{"compound": "CsLuF₄", "space_group": "R-3m", "system": "same cell size and shape as RbLuF₄", "method": "PET-MAD-S 1.6 (machine-learned potential)", "elastic modulus C44 [GPa]": 33.82, "polycrystalline Poisson's ratio ν (Hill average)": 0.363, "longitudinal sound speed in the polycrystalline material [km/s]": 4.249, "vt (polycrystal) [km/s]": 1.971, "elastic-constant Debye temperature TD [K]": 260.6}
{"compound": "cubic zinc(II) sulfide", "system": "biaxially strained by +2.4% in the (001) plane", "method": "PBE", "hole effective mass (harmonic mean over directions) [m₀]": 0.367, "E_strain [meV atom⁻¹]": 6.110, "average in-plane stress (σxx + σyy)/2 (tensile > 0) [GPa]": 1.967, "experimental value": "unstrained ZnS (zincblende, F-43m): hole mass = 0.59 m_e (300 K)"}